Simulation summary

Formula, Case, Theory, Remark, Binding energy (positive if bound) relative to interstitial H 4.8 Å into the Al0.25Ga0.75N (Fermi level at the VBM of Al0.25Ga0.75N) [eV], Binding energy (positive if bound) relative to interstitial H 4.8 Å into the Al0.25Ga0.75N (Fermi level at mid-gap of Al0.25Ga0.75N) [eV], Binding energy (positive if bound) relative to interstitial H 4.8 Å into the Al0.25Ga0.75N (Fermi level at the CBM of Al0.25Ga0.75N) [eV]
N dangling bond (backed by two Al and one Ga) with added H near the interface of SiO2 on the polar faces of Al0.25Ga0.75N, "at a depth of 1.0 Å in Al₀.₂₅Ga₀.₇₅N, measured from interface 2 between its N face (000-1) and SiO₂", r²SCAN, one site in one model; a lower structure may be missing; not checked against measurements, 1.96, 3.23, 2.13